First-principles data

amorphous SiO2 with 4.1 OH/nm², band of the Si-O stretch of OH bonded to Hf and Si (one mode per cell) at the reacting site after the step O-H* + HfCl4 → O-HfCl3* + HCl, 1.5 nm² supercell
functional: r2SCAN+rVV10
remark: such values missed their lab check in r2SCAN+rVV10; one small patch, and a learned potential made the glass; the product may have lower forms
harmonic wavenumber: 847 cm^-1